LDA on r2SCAN+rVV10 geometries predicts that a slab model of the orthorhombic Pca21 Hf0.5Zr0.5O2 (011) surface (free-standing, 8 cation layers) (polar axis c, Hf and Zr in alternate planes, with 1 × (O replaced by NH) on each face per 37 Å² cell, faces named by its polarization as cut) (remark: not checked against measurements; the film left that phase as it relaxed, and what it became depends on the search; rough, as the bare film leaves this phase) has a substitution energy relative to the clean slab, per O replaced by NH, with NH3 as reactant and H2O as by-product (negative if exothermic) of 1.105 eV.
LDA on r2SCAN+rVV10 geometries predicts that a slab model of the orthorhombic Pca21 ZrO2 (001) surface (free-standing, 6 cation layers) (polar c axis, 2 HF adsorbed on each surface per 27 Å² cell, surfaces labeled by the as-cut polarization) (remark: not checked against measurements; the film left that phase as it relaxed, and what it became depends on the search; rough, as the bare film leaves this phase) has a binding energy per adsorbed HF relative to the pristine film (negative for favorable binding) of -2.672 eV.